Compound & Symmetry & Theory & Remark & Excess enthalpy over a mechanical mixture of C2/m Sc$_2$Si$_2$O$_7$ and C2/m Sc$_2$Ti$_2$O$_7$ [meV/atom] \\
\hline
TiSc$_2$SiO$_7$ & No. 8 & LAK & doubtful: it includes the strain energy of another functional's geometry & 12.02 \\